Calculated properties

Formula, Space group, Case, Theory, Remark, Result
diamond cubic Si, Fd-3m, "nitrogen interstitial, M_tot = 1 μ_B at q = 0, M_tot = 0 μ_B at q = -1, metastable state at q = 0", r2SCAN + one-dimensional multiphonon theory with HSE06 coupling, "from an extrapolated curve; other routes probably dominate; such values missed their lab check badly, and real capture can be far faster", "σp (direct multiphonon, 300 K, q = -1) 4.9e-14 cm²"
baddeleyite-type HfO2, -, "molybdenum-on-hafnium substitution, total magnetic moment 1 μB for q = +1 and 2 μB for q = 0", r2SCAN + one-dimensional multiphonon theory with HSE06 coupling, "the host also self-traps holes; from an extrapolated curve; such values missed their lab check badly, and real capture can be far faster", "σp (direct multiphonon, 300 K, q = 0) 1e-18 cm²"
4H-SiC, -, "carbon divacancy, C_k–C_k site pair, M(q = 0) = 0 μ_B, M(q = -1) = 1 μ_B", DD-r2SCAN + one-dimensional multiphonon theory with HSE06 coupling, "from an extrapolated curve; such values missed their lab check badly, and real capture can be far faster", electron capture cross section by direct multiphonon emission at room temperature for the defect in charge state 0 5.7e-17 cm²
m-ZrO2, -, "chromium-on-zirconium substitution, total magnetic moment 2 μB for q = 0 and 3 μB for q = -1", DD-r2SCAN + one-dimensional multiphonon theory with HSE06 coupling, "the host also self-traps holes; near or past the s-wave limit, so it only shows fast capture; depends on where the coupling is taken; such values missed their lab check badly, and real capture can be far faster", "σp (direct multiphonon, 300 K, q = -1) 4.2e-15 cm²"
wurtzite GaN, -, "fluorine-on-nitrogen substitution, total magnetic moment 0 μB for q = +2 and 1 μB for q = +1", HISS + one-dimensional multiphonon theory with HSE06 coupling, "one charge is never the lowest (negative U); one vibration describes it poorly; from an extrapolated curve; near or past the s-wave limit, so it only shows fast capture; such values missed their lab check badly, and real capture can be far faster", electron capture cross section by direct multiphonon emission at room temperature for the defect in charge state +2 1e-12 cm²
β-Si3N4, P6_3/m, "antimony-on-nitrogen substitution, N site with 3 Si ligands, mean bond length 1.74 Å, net spin moment 0 μB when the charge is +2 and 1 μB when it is +1, metastable geometry at charge +2", r2SCAN + one-dimensional multiphonon theory with HSE06 coupling, "it has rearranged away from the named sites; one charge is never the lowest (negative U); from an extrapolated curve; other routes probably dominate; such values missed their lab check badly, and real capture can be far faster", electron capture cross section by direct multiphonon emission at room temperature for the defect in charge state +2 2.3e-23 cm²
wurtzite AlN, P6_3mc, "carbon-on-nitrogen substitution, total magnetic moment 2 μB for q = +1 and 1 μB for q = 0", r2SCAN + one-dimensional multiphonon theory with HSE06 coupling, "such values missed their lab check badly, and real capture can be far faster", "σp (direct multiphonon, 300 K, q = 0) 3.3e-16 cm²"
alpha-quartz SiO2, P3_221, "platinum interstitial, total magnetic moment 0 μB for q = 0 and 1 μB for q = -1", HSE06 + one-dimensional multiphonon theory, "one charge is never the lowest (negative U); one vibration describes it poorly; near or past the s-wave limit, so it only shows fast capture; such values missed their lab check badly, and real capture can be far faster", "electron capture cross section by direct multiphonon emission at room temperature for the defect in charge state 0 5.5e-15 cm²; electron capture cross section by direct multiphonon emission at 150 K for the defect in charge state 0 1.8e-15 cm²; electron capture cross section by direct multiphonon emission at 450 K for the defect in charge state 0 8.3e-15 cm²; direct multiphonon rate coefficient for electron capture at room temperature into the defect with initial charge q = 0 9.2e-08 cm³/s; local Arrhenius activation energy of the electron-capture cross-section σn at about 300 K, trap charge 0 before capture 0.03 eV"
β-Ga2O3, C2/m, "Li on Ga's site, on the Ga site with 4 O neighbours at a mean 1.84 Å, net spin 1 μB at charge -1 and 0 μB at charge -2, in a metastable form at charge -2", DD-r2SCAN + one-dimensional multiphonon theory with HSE06 coupling, "the host also self-traps holes; from an extrapolated curve; other routes probably dominate; such values missed their lab check badly, and real capture can be far faster", "σp (direct multiphonon, 300 K, q = -2) 1.3e-17 cm²"
ZnGaInO4, P2/m, "lithium-on-zinc substitution paired with a vacant oxygen site, cation-ordered model, O sublattice site surrounded by 3 In + 1 Zn at 2.12 Å on average, spin moment 0 μB at charge +1 and 1 μB at charge 0, higher-energy local minimum at charge +1", HISS + one-dimensional multiphonon theory with HSE06 coupling, "one charge is never the lowest (negative U); other routes probably dominate; near or past the s-wave limit, so it only shows fast capture; such values missed their lab check badly, and real capture can be far faster", electron capture cross section by direct multiphonon emission at room temperature for the defect in charge state +1 2.3e-13 cm²
periclase (MgO), -, "phosphorus-on-oxygen substitution, total magnetic moment 0 μB for q = +3 and 1 μB for q = +2", HSE06 + one-dimensional multiphonon theory, "it has rearranged away from the named sites; a lower electronic state was found; one charge is never the lowest (negative U); the carrier changes its orbital on the way; one vibration describes it poorly; the repulsion is overstated; depends on where the coupling is taken; such values missed their lab check badly, and real capture can be far faster", "σp (direct multiphonon, 300 K, q = +2) 1.1e-22 cm²; σp (direct multiphonon, 450 K, q = +2) 1.3e-21 cm²; nonradiative hole capture coefficient at room temperature, direct multiphonon emission, for a centre initially in charge state +2 8.6e-16 cm³/s; thermal activation energy of σp near 300 K, hole capture by the defect in charge state +2 0.17 eV"
zincblende InP, -, "oxygen-on-phosphorus substitution, total magnetic moment 0 μB for q = +1 and 1 μB for q = 0", HISS + one-dimensional multiphonon theory with HSE06 coupling, "such values missed their lab check badly, and real capture can be far faster", electron capture cross section by direct multiphonon emission at room temperature for the defect in charge state +1 4.8e-14 cm²
zincblende GaAs, F-43m, "iridium interstitial, M_tot = 2 μ_B at q = +1, M_tot = 1 μ_B at q = 0, metastable state at q = +1", r2SCAN + one-dimensional multiphonon theory with HSE06 coupling, "the spin is unsure; from an extrapolated curve; such values missed their lab check badly, and real capture can be far faster", "σp (direct multiphonon, 300 K, q = 0) 7e-15 cm²"
cubic Y2O3, Ia-3, "vacant oxygen site, total magnetic moment 0 μB for q = 0 and 1 μB for q = -1", r2SCAN + one-dimensional multiphonon theory with HSE06 coupling, "depends on where the coupling is taken; such values missed their lab check badly, and real capture can be far faster", electron capture cross section by direct multiphonon emission at room temperature for the defect in charge state 0 2.4e-19 cm²
3C-GaP, -, "technetium-on-gallium substitution, total magnetic moment 0 μB for q = 0 and 1 μB for q = -1", r2SCAN + one-dimensional multiphonon theory with HSE06 coupling, "from an extrapolated curve; other routes probably dominate; such values missed their lab check badly, and real capture can be far faster", electron capture cross section by direct multiphonon emission at room temperature for the defect in charge state 0 7.5e-16 cm²
bixbyite In2O3, Ia-3, "lithium-on-indium substitution, 6-fold O-coordinated In site, mean distance 2.19 Å, total magnetic moment 1 μB for q = -1 and 0 μB for q = -2", HSE06 + one-dimensional multiphonon theory, "one charge is never the lowest (negative U); the carrier changes its orbital on the way; other routes probably dominate; such values missed their lab check badly, and real capture can be far faster", "electron capture cross section by direct multiphonon emission at room temperature for the defect in charge state -1 9.8e-19 cm²; electron capture cross section by direct multiphonon emission at 150 K for the defect in charge state -1 4.6e-19 cm²; electron capture cross section by direct multiphonon emission at 450 K for the defect in charge state -1 1.2e-18 cm²; direct multiphonon rate coefficient for electron capture at room temperature into the defect with initial charge q = -1 2.4e-11 cm³/s; local Arrhenius activation energy of the electron-capture cross-section σn at about 300 K, trap charge -1 before capture 0.02 eV"